Simulation summary

With GGA-PBEsol, we obtain for Ti substituting for La in LaCN2F (space group Cmcm) (1 in 6) (remark: doubtful) a computed largest gap near EF of 1.674 eV.
Calculations on the Ga_Mg defect in periclase (MgO) (Ga doping level: 12.5%) with WC yield a computed largest gap near EF of 2.833 eV and a computed ε(lowest unoccupied) − ε(highest occupied) of 0.000 eV. In the lab, undoped MgO (Fm-3m) shows a band gap of 7.6 eV.
Calculations on N substituting for C in Sn2Si7C (space group R3m) (1 in 4) with GGA-PBEsol yield an electronic density of states near the Fermi level (within about 0.4 eV) of 0.165 states/eV per atom.
Calculations on Ca2Ag5Zn2 (space group P4/mmm) with r2SCAN meta-GGA yield an electronic density of states near the Fermi level (within about 0.4 eV) of 0.366 states/eV per atom.